First-principles data

Within transition-state theory on r²SCAN+rVV10, Mo(CO)6 adsorbed on a full inhibitor layer of methanethiol (bound by MeSH → CH3S* + ½ H2; 6.2 per nm²) on bare TiN(100) (1.78 nm² cell) (remark: not checked against measurements; with estimated vibrations) is found to have a log10(k<sub>des</sub>/s⁻¹) for molecular desorption at 150 °C of 12.7.

Tetrakis(dimethylamido)hafnium adsorbed on a full inhibitor layer of octylphosphonic acid (bound by OctPO3H2 + OH* → PC8H18O3* + H2O; 4.1 per nm²), less one molecule per cell, on non-crystalline SiO<sub>2</sub> with 4.1 surface OH groups per square nanometer (1.45 nm² cell) was studied in transition-state theory on rev-vdW-DF2//r²SCAN+rVV10 (remark: not checked against measurements; one patch of a glass that a learned potential made; the reference layer relaxed to a lower form; the slab has a lower form; with estimated vibrations), where its log10(k<sub>des</sub>/s⁻¹) for molecular desorption at 150 °C equals 11.9.

Within transition-state theory on rev-vdW-DF2//r²SCAN+rVV10, (ethylcyclopentadienyl)(pyrrolyl)ruthenium adsorbed on a full inhibitor layer of butanethiol (bound by BuSH → C4H9S* + ½ H2; 6.1 per nm²), less one molecule per cell, on clean (111) facet of Cu (1.48 nm² cell) (remark: not checked against measurements; with estimated vibrations) is found to have a log10(k<sub>des</sub>/s⁻¹) for molecular desorption at 150 °C of 12.9.

Tetraisopropoxohafnium adsorbed on a full inhibitor layer of butanethiol (bound by BuSH → C4H9S* + ½ H2; 6.1 per nm²), less one molecule per cell, on clean (110) facet of W (1.48 nm² cell) was studied in transition-state theory on optB88-vdW//r²SCAN+rVV10 (remark: not checked against measurements; the reference layer relaxed to a lower form; with estimated vibrations), where its log10(k<sub>des</sub>/s⁻¹) for molecular desorption at 150 °C equals 8.7, its log10(k<sub>des</sub>/s⁻¹) for molecular desorption at 250 °C equals 10.9 and its log10(k<sub>des</sub>/s⁻¹) for molecular desorption at 350 °C equals 12.3.